Calculated properties

| formula | space group | functional | result |
|---|---|---|---|
| Cu1 Ga2 Ni1 Rh4 | No. 123 | DFT-r2SCAN | states at the Fermi level 0.47 per eV per atom |
| Ir1 Mo1 Rh1 Ru1 | No. 47 | DFT-r2SCAN | energy of formation -0.21 eV/atom |